Simulation summary

At the PBEsol level, Sc2Mn2CoAl [C2/m] shows an average nearest-neighbor distance around Mn (CN = 6) of 2.447 Å.